monoclinic ZrO2 (P21/c), La on Zr's site next to Ta on Zr's site, charge 0 by r2SCAN meta-GGA → Bader charge of one Zr atom 4.5 Å from the defect center 2.66 e, Bader charge of one Zr atom 4.7 Å from the defect center 2.65 e